First-principles data

AlBiO6Sc2 (R3)
functional: DFT-LDA
volumetric mass density: 6.257 g cm⁻³
average nearest-neighbour interatomic distance: 1.987 Å
lattice parameter along the a axis: 5.303 Å
unit cell dimension c: 13.79 Å
average distance from the Bi site to its 6 nearest neighbors: 2.367 Å

ordered Sc0.8Ga0.2N (I4/mmm)
functional: GGA-PBE
volumetric mass density: 4.736 g cm⁻³
average nearest-neighbour interatomic distance: 2.198 Å
lattice parameter along the a axis: 3.171 Å
unit cell dimension c: 22.29 Å
average distance from the Ga site to its 6 nearest neighbors: 2.220 Å

Fe2PtNi (Pmmm)
functional: GGA-PBEsol
volumetric mass density: 12.47 g cm⁻³
average nearest-neighbour interatomic distance: 2.484 Å
lattice parameter along the a axis: 2.613 Å
b-axis lattice constant: 3.611 Å
unit cell dimension c: 5.157 Å
average distance from the Ni site to its 12 nearest neighbors: 2.555 Å

HfW3C4 (P-43m)
functional: GGA-PBE
volumetric mass density: 11.87 g cm⁻³
average nearest-neighbour interatomic distance: 2.051 Å
lattice parameter along the a axis: 4.775 Å
average distance from the W site to its 4 nearest neighbors: 2.033 Å

Zr2HfO6 (P-3m1)
functional: r²SCAN
volumetric mass density: 7.721 g cm⁻³
average nearest-neighbour interatomic distance: 2.194 Å
lattice parameter along the a axis: 3.591 Å
unit cell dimension c: 8.798 Å
average distance from the Hf site to its 8 nearest neighbors: 2.192 Å

HfMoC2 (R-3m)
functional: GGA-PBEsol
volumetric mass density: 11.22 g cm⁻³
average nearest-neighbour interatomic distance: 2.211 Å
lattice parameter along the a axis: 3.144 Å
unit cell dimension c: 15.48 Å
average distance from the Hf site to its 6 nearest neighbors: 2.261 Å

PtTi2Zn (P4/mmm)
functional: GGA-PBEsol
volumetric mass density: 9.769 g cm⁻³
average nearest-neighbour interatomic distance: 2.703 Å
lattice parameter along the a axis: 3.212 Å
unit cell dimension c: 5.867 Å
average distance from the Pt site to its 14 nearest neighbors: 2.883 Å

CsS6Te2 (R-3m)
functional: GGA-PBEsol
volumetric mass density: 3.616 g cm⁻³
average nearest-neighbour interatomic distance: 2.658 Å
lattice parameter along the a axis: 9.098 Å
unit cell dimension c: 22.31 Å
average distance from the S site to its 2 nearest neighbors: 2.527 Å